- Al₃CoRhIr (space group P4mm, tetragonal), silver-on-iridium substitution, 1 in 4: vdW-DF-cx (remark: doubtful: it includes the strain energy of another functional's geometry) substitutional energy 2.27 eV
- ordered GeS₀.₅Se₀.₂₅Te₀.₂₅ (space group Cc, monoclinic), iodine-on-tellurium substitution, 1 in 4: r²SCAN+rVV10 substitutional energy 0.51 eV
- Nb2Ni3Si (space group P63/mmc), neutral Nb vacancy, 36-atom cell, from the pure elements: r²SCAN+rVV10 (remark: doubtful: it includes the strain energy of another functional's geometry) formation energy 2.00 eV
- ordered In₀.₈₇₅Al₀.₁₂₅Sb (space group Amm2, orthorhombic), neutral indium vacancy defect (site 2 of 4), 32-atom cell: r²SCAN average outward displacement of the defect's nearest neighbors -0.394 Å, maximum host-atom displacement Δr_max 0.406 Å
- Mg2Zn5STe6 (space group R3m), neutral S-on-Te antisite (site 1 of 6), 42-atom cell, from the pure elements: LDA (remark: doubtful: it includes the strain energy of another functional's geometry) formation energy -1.19 eV
- MnS2O6F2 (space group P-3): r²SCAN+D3(BJ) formation energy from the elements -1.79 eV atom⁻¹
- FeTi₆Ge₂ (space group P6̄2m, hexagonal), neutral germanium vacancy defect, 27-atom cell, from the pure elements: PBEsol formation energy 3.79 eV
- Nb5Ir7 (space group Pmm2), neutral Nb vacancy (site 1 of 3), 24-atom cell: MS0 near-Fermi-level density of states (DOS, window half-width ≈ 0.4 eV) 0.742 states/eV per atom
- Zn₂Rh₂Y (space group P4/mbm, tetragonal), (101) surface plane, 11.2 Å film: LDA near-Fermi-level density of states (DOS, window half-width ≈ 0.2 eV) 0.413 states/eV per atom
- InPtBa₂O₆ (space group Fm3̄m, cubic), neutral oxygen vacancy defect, 30-atom cell: HSE06 near-Fermi-level density of states (DOS, window half-width ≈ 0.4 eV) 0.386 states/eV per atom
- Al₃TiZr₂ (space group P6₃/mmc, hexagonal): BEEF-vdW near-Fermi-level density of states (DOS, window half-width ≈ 0.4 eV) 0.958 states/eV per atom
- CuTlPSe₃ (space group P2₁/c, monoclinic), magnesium-on-thallium substitution, 1 in 8: BEEF-vdW (remark: doubtful: it includes the strain energy of another functional's geometry) substitutional energy 0.92 eV